Computed values

An O atom (neighbours Ga at 1.87 Å (which has 4 O), Zn at 1.99 Å (5 O), In at 2.13 Å (4 O); 5.29 Å from the defect) at an O vacancy (charge +1; the missing O was bonded to 2 Ga and 1 Zn; nearest metals Zn at 2.0 Å, Ga at 2.3 Å, Ga at 2.4 Å, Ga at 3.0 Å and In at 3.4 Å) in amorphous 1:3:2 indium-gallium-zinc oxide was studied in LAK on r2SCAN geometries (remark: a learned potential made the glass; this form is never the stable one in HSE06), where its s-like net spin within the atom's PAW radius equals 0.011 electrons and its p-orbital spin population in the atom's PAW sphere equals 0.096 electrons.
Within r2SCAN, an O atom (neighbours Ga at 1.80 Å (which has 4 O), Ga at 1.89 Å (4 O), Ga at 2.22 Å (4 O); 2.21 Å from the defect) at an O vacancy (charge +1; the missing O was bonded to 3 Ga; nearest metals Ga at 1.5 Å, Ga at 1.8 Å, Ga at 2.3 Å, Ga at 3.2 Å and Ga at 3.3 Å) in amorphous Ga2O3 (remark: a learned potential made the glass; this form is never the stable one in HSE06) is found to have a s-like net spin within the atom's PAW radius of 0.006 electrons and a p-orbital spin population in the atom's PAW sphere of 0.056 electrons.
A Zn atom (neighbours O at 1.93, 1.98, 1.99 and 2.04 Å; nearest metal Zn at 3.17 Å; 2.86 Å from the defect) at interstitial H (charge 0; as H on metal; nearest metals Zn at 1.7 Å, Zn at 2.4 Å, Ga at 2.6 Å, Zn at 2.9 Å and Ga at 3.0 Å) in amorphous GaZnO_x (Ga/Zn = 1/1) was studied in HSE06 on r2SCAN geometries (remark: a learned potential made the glass; this form is never the stable one in HSE06), where its s-like net spin within the atom's PAW radius equals -0.001 electrons, its p-orbital spin population in the atom's PAW sphere equals -0.001 electrons and its local d spin magnetization in the PAW sphere equals 0.000 electrons.
An In atom (neighbours O at 2.08, 2.14, 2.16, 2.17 and 2.19 Å; H at 2.43 Å; nearest metal Zn at 3.05 Å; 2.43 Å from the defect) at interstitial H (charge 0; as H on metal; nearest metals Zn at 1.7 Å, Zn at 1.8 Å, In at 2.4 Å, Zn at 3.2 Å and In at 3.3 Å) in amorphous InZnO_x (In/Zn = 1/1) was studied in HSE06 on r2SCAN geometries (remark: a learned potential made the glass; the structure isn't a minimum in HSE06; this form is never the stable one in HSE06), where its s-like net spin within the atom's PAW radius equals -0.002 electrons, its p-orbital spin population in the atom's PAW sphere equals -0.002 electrons and its local d spin magnetization in the PAW sphere equals 0.002 electrons.
An O atom (neighbours Ga at 1.85 Å (which has 5 O), Ga at 1.86 Å (5 O), Zn at 1.99 Å (4 O); 2.82 Å from the defect) at an O vacancy (charge +1; the missing O was bonded to 2 Ga and 2 Zn; nearest metals Ga at 1.8 Å, Zn at 2.0 Å, Zn at 2.2 Å, Ga at 2.3 Å and Ga at 3.2 Å) in amorphous GaZnO_x (Ga/Zn = 5/1) was studied in LAK on r2SCAN geometries (remark: a learned potential made the glass; this form is never the stable one in HSE06), where its s-like net spin within the atom's PAW radius equals 0.010 electrons and its p-orbital spin population in the atom's PAW sphere equals 0.073 electrons.
An In atom (neighbours O at 2.09, 2.13, 2.15, 2.18 and 2.19 Å; nearest metal In at 3.24 Å; 2.34 Å from the defect) at an O vacancy (charge +1; the missing O was bonded to 3 In; nearest metals In at 2.1 Å, In at 2.2 Å, In at 2.3 Å, Ga at 3.0 Å and Ga at 3.4 Å) in amorphous 3:2:1 indium-gallium-zinc oxide was studied in LAK on r2SCAN geometries (remark: a learned potential made the glass; it may ionize in a larger cell; this form is never the stable one in HSE06), where its s-like net spin within the atom's PAW radius equals 0.005 electrons, its p-orbital spin population in the atom's PAW sphere equals 0.004 electrons and its local d spin magnetization in the PAW sphere equals 0.004 electrons.
An O atom (neighbours In at 2.13 Å (which has 4 O), In at 2.28 Å (6 O), In at 2.31 Å (6 O), In at 2.35 Å (5 O); 2.76 Å from the defect) at an O vacancy (charge +1; the missing O was bonded to 2 In and 2 Zn; nearest metals Zn at 2.0 Å, In at 2.1 Å, In at 2.3 Å, Zn at 2.4 Å and In at 3.2 Å) in amorphous In-Ga-Zn oxide (In:Ga:Zn = 1:1:2) was studied in r2SCAN (remark: a learned potential made the glass; this form is never the stable one in HSE06), where its s-like net spin within the atom's PAW radius equals 0.006 electrons and its p-orbital spin population in the atom's PAW sphere equals 0.047 electrons.
Within LAK on r2SCAN geometries, a Ga atom (neighbours O at 1.84, 1.85, 1.86 and 1.88 Å; nearest metal Zn at 3.12 Å; 4.6 Å from the defect) at an O vacancy (charge +1; the missing O was bonded to 1 In and 3 Zn; nearest metals Zn at 1.9 Å, Zn at 2.0 Å, In at 2.2 Å, Zn at 2.4 Å and Ga at 3.4 Å) in InGaZnO$_4$ (amorphous) (remark: a learned potential made the glass; it may ionize in a larger cell; this form is never the stable one in HSE06) is found to have a s-like net spin within the atom's PAW radius of 0.006 electrons, a p-orbital spin population in the atom's PAW sphere of 0.003 electrons and a local d spin magnetization in the PAW sphere of 0.000 electrons.